First-principles data

r²SCAN run on rhombohedral Bi2Cu3KRb2 in No. 166 (remark: doubtful) finished: conduction-band effective mass = 0.44 m_e
rev-vdW-DF2 run on OsO4 in I-42m, at 1 GPa finished: conduction-band effective mass = 1.84 m_e
PBEsol+D3(BJ) run on trigonal B4P3As in No. 156 finished: conduction-band effective mass = 0.33 m_e
r²SCAN run on ZnPb4S3Se2 in I4/mmm finished: conduction-band effective mass = 0.35 m_e
r2SCAN+D3(BJ) run on monoclinic Si2H2Cl4 in No. 14 (remark: doubtful) finished: conduction-band effective mass = 1.84 m_e
SCAN+rVV10 run on SrCdSSe in R3m finished: conduction-band effective mass = 0.19 m_e
rSCAN run on ZnCN2 in R-3m finished: conduction-band effective mass = 0.67 m_e
LDA run on monoclinic C7H5IO2 in No. 4, at 1.5 GPa (remark: doubtful) finished: conduction-band effective mass = 4.08 m_e